compound; case; theory; remark; result
gaseous CHF2CH2⁻; singlet, in loosely held pieces, anion of: 2,2-difluoroethyl radical; ωB97X-D3(BJ); -; "Hirshfeld q_min(F) -0.70 e; maximum Hirshfeld atomic charge q_max(F) -0.14 e"
gaseous (CF3)2CO⁻; doublet, anion of: hexafluoroacetone; ωB97X-D3(BJ); -; "Hirshfeld q_min(F) -0.14 e; maximum Hirshfeld atomic charge q_max(F) -0.10 e; Hirshfeld q_min(C) -0.15 e; maximum Hirshfeld atomic charge q_max(C) 0.16 e; Hirshfeld charge on O -0.40 e; lowest Hirshfeld spin population among the fluorine atoms 0.00"
gaseous CF3SH⁻; doublet, in loosely held pieces, anion of: trifluoromethanethiol; ωB97X-D3(BJ); -; "Hirshfeld q_min(F) -0.32 e; maximum Hirshfeld atomic charge q_max(F) -0.16 e; Hirshfeld charge on C -0.05 e; lowest Hirshfeld spin population among the fluorine atoms 0.00; highest Hirshfeld-partitioned spin population at a single F center 0.08; Hirshfeld spin density on C 0.59"
gaseous n-C3F7I⁻; doublet, anion of: heptafluoro-1-iodopropane; ωB97X-D3(BJ); -; "Hirshfeld q_min(F) -0.11 e; maximum Hirshfeld atomic charge q_max(F) -0.08 e; Hirshfeld q_min(C) -0.01 e; maximum Hirshfeld atomic charge q_max(C) 0.18 e; Hirshfeld charge on I -0.59 e; lowest Hirshfeld spin population among the fluorine atoms 0.00"
gaseous C2F5Br⁻; doublet, anion of: bromopentafluoroethane; ωB97X-D3(BJ); -; "Hirshfeld q_min(F) -0.12 e; maximum Hirshfeld atomic charge q_max(F) -0.09 e; Hirshfeld q_min(C) 0.00 e; maximum Hirshfeld atomic charge q_max(C) 0.16 e; Hirshfeld charge on Br -0.63 e; lowest Hirshfeld spin population among the fluorine atoms 0.00"
gaseous C2HF5⁻; doublet, much stretched, anion of: pentafluoroethane; ωB97X-D3(BJ); the ion is at best metastable; "Hirshfeld q_min(F) -0.59 e; maximum Hirshfeld atomic charge q_max(F) -0.10 e; lowest Hirshfeld spin population among the fluorine atoms 0.01; highest Hirshfeld-partitioned spin population at a single F center 0.23"
gaseous CHF2CF2CH2F⁺; doublet, cation of: 1,1,2,2,3-pentafluoropropane; ωB97X-D3(BJ); -; "Hirshfeld q_min(F) -0.05 e; maximum Hirshfeld atomic charge q_max(F) 0.04 e; net charge on the CH2 group from Hirshfeld population analysis 0.27 e; Hirshfeld partial atomic charge on the carbon without a bonded hydrogen neighbour 0.22 e; net charge on the CH group from Hirshfeld population analysis 0.38 e; lowest Hirshfeld spin population among the fluorine atoms 0.00"
gaseous CF3C≡CF⁻; doublet, anion of: tetrafluoropropyne; ωB97X-D3(BJ); -; "Hirshfeld q_min(F) -0.16 e; maximum Hirshfeld atomic charge q_max(F) -0.14 e; Hirshfeld q_min(C) -0.38 e; maximum Hirshfeld atomic charge q_max(C) 0.15 e; lowest Hirshfeld spin population among the fluorine atoms 0.00; highest Hirshfeld-partitioned spin population at a single F center 0.11"
gaseous c-C4H3F5; name: 1,1,2,2,3-pentafluorocyclobutane; ωB97X-D3(BJ); -; "Hirshfeld q_min(F) -0.09 e; maximum Hirshfeld atomic charge q_max(F) -0.07 e; minimum q_Hirshfeld over C atoms not bonded to H 0.11 e; highest Hirshfeld charge among C atoms not bonded to H 0.12 e; net charge on the CH2 group from Hirshfeld population analysis 0.05 e; net charge on the CH group from Hirshfeld population analysis 0.10 e"
gaseous i-C3F7CN⁺; doublet, much stretched, cation of: heptafluoroisobutyronitrile; ωB97X-D3(BJ); DFT may falsely share the charge between the ion's pieces; "Hirshfeld q_min(F) -0.03 e; maximum Hirshfeld atomic charge q_max(F) 0.07 e; Hirshfeld q_min(C) 0.08 e; maximum Hirshfeld atomic charge q_max(C) 0.39 e; Hirshfeld charge on N -0.03 e; lowest Hirshfeld spin population among the fluorine atoms 0.00"
gaseous c-C4F6; name: hexafluorocyclobutene; ωB97X-D3(BJ); -; "Hirshfeld q_min(F) -0.07 e; maximum Hirshfeld atomic charge q_max(F) -0.03 e; Hirshfeld q_min(C) 0.05 e; maximum Hirshfeld atomic charge q_max(C) 0.12 e"